DFT results

| crystal | symmetry | system | method | remark | result |
|---|---|---|---|---|---|
| zinc at the Σ7 (0001) twist grain boundary in hexagonal close-packed ruthenium | - | area per solute atom of 1.33 nm² | DFT (r2SCAN) | this method missed its lab check | segregation energy at the most stable site, relative to a substitutional site in bulk Ru (negative = favorable segregation) -0.67 eV |
| m-HfO<sub>2</sub> | - | aluminum-for-hafnium substitution neighboring a niobium-for-hafnium substitution, charge 0, atom: Nb with 7 O at 1.93 to 2.31 Å, part of the defect | HSE06 ΔSCF on r2SCAN geometries | such values missed their lab check, which had only other elements | Nb 3d BE shift referenced to the niobium-on-hafnium defect with charge +1 -0.47 eV |
| Al(acac)I adsorbed on Al-terminated Ni2Al3(10-11) | - | acac: acetylacetonate | rev-vdW-DF2 | - | net Bader charge of the adsorbate -2.38 e; ΔΦ upon adsorption (1 adsorbate per 1.21 nm²) 0.21 eV; highest harmonic vibrational frequency of the adsorbate 3039 cm-1 |
| InP | F-43m, #216 | Ga_In at the In core of the 90° Shockley partial dislocation, Burgers vector 1/6⟨112⟩, line along ⟨110⟩, glide plane (111), core structure: glide set, with the double-period reconstruction, one defect per 16.7 Å of line | DFT (r2SCAN) | - | d<sub>min</sub>(Ga–X) in bulk, X = any neighboring atom, charge state 0 2.40 angstrom; Löwdin charge of Ga in the bulk, charge state 0 0.15 e; V<sub>rel</sub> in bulk (charge state 0) -12.1 Å3 |
| rutile TiO2 | P42/mnm | Tc on Ti's site, net spin 2 μB at charge -1 and 3 μB at charge -2 | DD-r2SCAN | other motions may carry the capture; depends on the cell's size; the host also self-traps holes; from an extrapolated curve; such barriers missed their lab check, and real ones can be far lower | non-radiative hole-capture barrier by Marcus theory, starting from charge state -2 1.77 eV |
| Al<sub>3</sub>Ru<sub>2</sub> | I4/mmm, #139 | Cl on Al's site near Al on Ru's site | DFT (r2SCAN) | - | Cl offset from the closest perfect-lattice Al site 0.22 angstrom |
| F⁻-induced Ge–Si bond scission in the SiGe model cluster GeH<sub>2</sub>(SiH<sub>3</sub>)-SiH<sub>3</sub> in water | - | plus 6 explicit H2O, etchant conc. 1 M, proceeding directly with no adduct on a path other than the lowest found | PBE0-D3(BJ)/SMD//B3LYP-D4 | this method missed its lab check; rough, as a constrained structure stands in for a saddle; ωB97M-V's barriers for Ge and SiGe are far above those from measured etch rates | Gibbs energy of activation at 25 °C taken as the largest increase from the reactants or any preceding minimum 175.5 kJ mol⁻¹ |
| OZn | - | tin-for-zinc substitution, spin-polarized, total moment 0 μB at charge state +2 and 1 μB at charge state +1 | DFT (r2SCAN) | one charge would lose its carrier to a band; depends on the cell's size; from an extrapolated curve; such barriers missed their lab check, and real ones can be far lower | Marcus barrier for electron capture in charge state +2 0.08 eV; non-radiative hole-capture barrier by Marcus theory, starting from charge state +1 0.77 eV |
| ordered Hf<sub>0.5</sub>Zr<sub>0.5</sub>O<sub>2</sub> | Pc, #7 | tantalum-for-hafnium substitution, polar orthorhombic phase, Hf and Zr in alternate (001) planes, charge -1, spin 1, about C1 symmetry, nucleus: O with 1 Hf at 2.09 Å, 1 Zr at 2.10 Å and 1 Ta at 2.11 Å, 2.11 Å from the atom with the most spin | hybrid DFT (HSE06) | - | smallest-magnitude principal value of the ¹⁷O hyperfine tensor 2.29 MHz; intermediate-magnitude principal value of the ¹⁷O hyperfine tensor 3.66 MHz; largest-magnitude principal value of the ¹⁷O hyperfine tensor 6.13 MHz; A<sub>iso</sub>^core(¹⁷O) 0.08 MHz |
| HfS<sub>2</sub> under PtSSe (Se-Pt-S from the bottom), AbC AcB-stacked bilayer | - | site letters run upward, cations lowercase and anions uppercase, layers constrained to equal in-plane lattice constants | rev-vdW-DF2 | not checked against measurements | potential step (top vacuum minus bottom vacuum) -715.0 mV; interlayer shear mode (SM) frequency for rigid layers 15.0 cm-1; rigid-layer breathing mode frequency 29.8 cm-1 |
| AlSb | - | bismuth-for-aluminum substitution | hybrid DFT (HSE06) | unreliable, as a larger cell changes the relaxation energy greatly | relaxation energy E<sub>rel</sub> (electron capture, initial charge +1) 0.13 eV; average phonon energy for electron capture in charge state +1 28 meV |
| Pd<sub>2</sub>Si | P-62m, #189 | calcium-for-silicon substitution, most favorable crystallographically distinct site, rich conditions limited only by the pure elements or spontaneous vacancies, no other intermetallics or compounds included | optB86b-vdW on r2SCAN geometries | not checked against measurements | Ca impurity formation energy in the Pd-rich limit, referenced to bulk Ca -1.19 eV; Ca impurity formation energy in the Si-rich limit, referenced to bulk Ca 0.83 eV |
| β-Si<sub>3</sub>N<sub>4</sub>(0001) with 6.0 NH<sub>2</sub>/nm² and 6.0 NH/nm² | - | band of the symmetric N-H stretch of weakly hydrogen-bonded NH2 bonded to Si (3 modes per cell) at the reacting site before the step N-H* + Mo(NtBu)2(NMe2)2 → N-Mo(NtBu)2(NMe2)* + HNMe2, in-plane cell area of 1.5 nm² | r2SCAN+rVV10 | such values missed their lab check in r2SCAN+rVV10 | intensity-weighted band center in the harmonic approximation 3498 cm-1; harmonic wavenumber with deuterium substituted for hydrogen 2529 cm-1 |
| tetragonal (P42/nmc) Hf<sub>0.5</sub>Zr<sub>0.5</sub>O<sub>2</sub> co-doped with 6.25 at.% La and 3.12 at.% W (cation basis) | - | zero pressure, one Zr<sub>15</sub>Hf<sub>14</sub>La<sub>2</sub>WO<sub>64</sub> SQS | hybrid DFT (HSE06) | not checked against measurements; the tetragonal cell is distorted, and is tetragonal only on average | orientationally averaged ε<sub>∞</sub> 4.58 |
| Si2Cl6 adsorbed on Co/Si-terminated CoSi(100) precovered with 6.8 Cl per nm² | - | 1.17 nm² cell | rev-vdW-DF2 | this method missed its lab check on clean surfaces; an adsorbed state may be short-lived; it binds differently on the clean surface | ΔE<sub>ads</sub> relative to the clean surface (positive = weaker adsorption) 1.28 eV |
| La substituting for Ta in amorphous Ta<sub>40</sub>W<sub>35</sub>Si<sub>25</sub> | - | unweighted average over sites | PBEsol on r2SCAN geometries | not checked against measurements; a learned potential made the glass; only 1 site gave a value; sites were chosen for an easy hop of the host's atom | vacancy binding energy, E<sub>b</sub>, with a neighbouring Ta vacancy (positive if attractive) 1.74 eV |
| monoclinic Ga<sub>2</sub>O<sub>3</sub> | - | chlorine-for-oxygen substitution neighboring a nitrogen-for-oxygen substitution, charge +1, spin 1/2, on the O site with 3 Ga at a mean 1.91 Å and the O site with 3 Ga at a mean 1.87 Å, about C1 symmetry, nucleus: Ga with 3 O at 1.83 to 1.86 Å and 1 N at 1.90 Å, 1.9 Å from the atom with the most spin | r2SCAN on HSE06 geometries | the isotropic part lacks core polarization; in a test radical the isotropic part was over 25% off the all-electron value | gallium-69 contact hyperfine constant -126 MHz; dipolar hyperfine coupling T(⁶⁹Ga) (A∥ = A<sub>iso</sub> + 2T) 2.94 MHz |
| perovskite SrHfO3 with 1 La for Sr and 1 Na for Sr in 8 formula units | - | lowest arrangement found, stress-free, space group Pm | DFT (PBEsol) | not checked against measurements | lowest optical phonon frequency ω(Γ) for the 40-atom cell with no LO-TO correction 65 cm-1; ω<sub>max</sub>(Γ) (optical modes, 40-atom cell, no LO-TO splitting) 808 cm-1 |
| near-interfacial interstitial H in a stack of nitrided SiO<sub>2</sub> on the polar faces of 4H-SiC | - | 0.2 Å into the amorphous SiO2 from interface 2, the C face, (000-1), of 4H-SiC against nitrided SiO2, bonded to 1 N at charge +1, bonded to 1 C at charge -1, Fermi level at the VBM of 4H-SiC, against H2 molecules | DFT (r2SCAN) | one site in one model; includes a wider rearrangement of the stack; its rebonding leaves an atom further out short of a bond; not checked against measurements | defect formation energy in charge state 0 -0.12 eV; defect formation energy in charge state -1 1.06 eV |
| SiO<sub>2</sub>(101) (α-cristobalite, single SiOH: 4.9 nm⁻²) | - | C atom (in C4H10O2Sb; bonded to 2 H, O and C; C-O 1.43 Å, C-C 1.51 Å) of the adsorbed product of the step O-H* + Sb(OEt)3 → O-Sb(OEt)2* + EtOH, coverage 0.61 × 10¹⁴ cm⁻² | PBEsol ΔSCF on r2SCAN+rVV10 geometries | not checked against measurements; the product may have lower forms; less sure, as electrons probably drifted into a level that the hole pulls down | core-level C 1s binding-energy shift (relative to C bonded to 2 H, O and C in gaseous Sb(OEt)3) -0.25 eV |
| bare non-crystalline Al<sub>2</sub>O<sub>3</sub> | - | C atom (in C2H6Ga; bonded to 3 H and Ga; one of 2 alike) of reacted GaMe3 (split into C2H6Ga (on O) and CH3 (on Al)), coverage 0.90 × 10¹⁴ cm⁻² | PBEsol ΔSCF on r2SCAN+rVV10 geometries | not checked against measurements; one small patch, and a learned potential made the glass; other products may be lower | shift in carbon 1s binding energy from that of carbon bonded to 3 H and Ga in trimethylgallium vapour -0.41 eV |
| F on O's site in a stack of monoclinic HfO2(010) between TiN(001) electrodes with 3.7 more O per nm² | - | 7.4 Å from the electrode's outer plane at interface 1, in the monoclinic HfO2, at a site bonded to 3 Hf, 9.4×10¹³ per cm² | LAK | one site in one model; includes a wider rearrangement of the stack; not checked against measurements | E<sub>form</sub> (E<sub>F</sub> = electrode Fermi level, μ referenced to molecular F<sub>2</sub> and O<sub>2</sub>) -0.16 eV |
| zinc at the Σ3 (111)[1-10] symmetric tilt grain boundary in fcc iridium | - | site of lowest segregation energy, one solute atom per 0.77 nm² | DFT (r2SCAN) | - | minimum Zn-Ir distance from the solute 2.72 angstrom; q<sub>Bader</sub> of the Zn solute 0.69 e; site volume of the Zn solute from Voronoi tessellation 14.3 Å3 |
| amorphous In-Ga-Zn oxide (In:Ga:Zn = 4:1:1) | - | In atom (bonded to 6 O at 2.10 to 2.25 Å), defect-free, quenched sample 6 | DFT (r2SCAN) | such values missed their lab check, which had only other elements; a learned potential made the glass | C_Q(¹¹⁵In) 104 MHz; EFG tensor asymmetry 0.80 |